First-principles data

| crystal | space group | system | method | result |
|---|---|---|---|---|
| monoclinic AlAs2GaIn2P2 | Pm | +1.2% biaxial strain in the (010) plane | DFT (PBE) | volume 25.3 Å³ per atom |
| tetragonal Ba2BiMn2Sb3 | I4mm | +3% biaxial strain in the (001) plane | DFT (PBE) | volume 32.3 Å³ per atom |
| K3RbNa4Se4 | P-43m | - | DFT (PBEsol) | mean electron effective mass 0.27 electron masses |
| orthorhombic Al3AsP2 | Imm2 | - | PET-OMAD-S+D3(BJ) (machine-learned potential) | bulk modulus 82 GPa |